Simulation summary

| Formula | Symmetry | System | Functional | Remark | Result |
|---|---|---|---|---|---|
| Y2AuSi2 | - | thin (100)-oriented layer, about 10 Å thick (on the ordered crystal's own axes) | r2SCAN | - | density of states within about 0.2 eV of the Fermi energy 0.467 states/eV per atom |
| cubic nickel disilicide (NiSi2) | Fm-3m | Pt at the Si position (Pt_Si), 1 in 32 | HSE06 | doubtful | density of states within about 0.4 eV of the Fermi energy 0.205 states/eV per atom |
| trigonal SrOs2O6 | P-31m | - | SevenNet-l3i5 (machine-learned potential) | - | volume 14.4 A^3/atom |
| tetragonal ZrCrB | P4/nmm | (001) surface plane, 6.7 Å film | rev-vdW-DF2 | doubtful: it includes the strain energy of another functional's geometry | specific surface energy 1.97 J m⁻² |
| hexagonal Pd3Cd | P63/mmc | - | PBEsol | - | volume 15.5 A^3/atom |
| rhombohedral vanadium diselenide (VSe2) | R3m | - | HISS | - | largest local spin magnetic moment μ_spin 1.261 μB |
| orthorhombic MgZr3Pt2PdIn2 | Amm2 | (010) surface plane, 13.1 Å film | r2SCAN | - | average nearest-neighbor distance ⟨dNN⟩ 2.711 Å; slab thickness d between the centres of the outermost atoms 11.30 Å; shortest interatomic contact 2.601 Å |
| orthorhombic Au4CuGa2 | Pbam | (010) surface plane, 12.0 Å film | HSE06 | - | calculated electronic band gap 0.00 eV |
| monoclinic Zr2RhAu6 | C2/m | (001) surface plane, 6.2 Å film | vdW-DF2 | doubtful: it includes the strain energy of another functional's geometry | specific surface energy 1.03 J m⁻² |
| LaYNiCu | Amm2 | (010) surface, 11.3 Å film | PBEsol | - | specific surface energy 1.21 J m⁻² |
| rhombohedral Zn8STe7 | R3m | neutral Te vacancy defect (Vac_Te) (site 6 of 7), 48-atom cell, from the pure elements | HSE06 | doubtful: the cells may differ in a second way, such as a distortion that only some of them made, so their differences needn't come from the stated change | energy of formation 3.28 eV |
| tetragonal USbTe | P4/nmm | Zr at the U position (Zr_U), 1 in 8 | r2SCAN | - | density of states within about 0.4 eV of the Fermi energy 0.799 states/eV per atom; DOS spin polarization near EF 74.80 %; net μ_spin per cell 19.25 μB; largest local spin magnetic moment μ_spin 2.659 μB |